rev-vdW-DF2 gives B1 lanthanum monoselenide a theoretical band gap of 0.0 eV. Experiment gives it a band gap of 0 eV (NaCl type, a metal, no gap).